Computed values

evGW0@r2SCAN gives Ga2AlP2Bi (I-4m2) (in the unit cell of Ga2AlP2Sb) a calculated smallest direct gap of 0.837 eV.